Simulation summary

compound; space group; system; theory; remark; result
TaTiHf2N; P4/mmm; neutral hafnium vacancy defect, 40-atom simulation cell, with respect to the elemental phases; PBEsol; -; E_f 4.21 eV
YMg2As2; -; (11-20)-cut slab, thickness t ≈ 11 Å (ordered-cell indices), Al substitution at the outermost Mg sites; BLYP; -; E_vac − EF 3.54 eV
TiMoS4; P-6m2; -; LAK; -; N(E) within ~0.4 eV of EF 0.265 states/eV per atom
BaHg2; Imma; (110) surface, 10.8 Å film; HSE06; -; E_vac − EF 2.78 eV
Ni3PdCo3; I4mm; -; MACE-MPA-0 (machine-learned potential); -; softest optical mode frequency at q = 0 (negative if unstable) 86.96 cm^-1
GaAl3As3Sb; Pmm2; neutral As-on-Ga antisite, 32-atom cell, from the pure elements; TM; doubtful: it includes the strain energy of another functional's geometry; E_f 1.95 eV
WNb; -; (111)-cut slab, thickness of about 7 Å, with substitution of the outermost Nb by Mo; HSE06; -; calculated band gap 0.00 eV
HfTi7N8; C2/m; -; GFN1-xTB (tight binding); -; "shear modulus (VRH average) 108.1 GPa; E_Hill 279.8 GPa; Poisson's ratio (Hill) 0.294"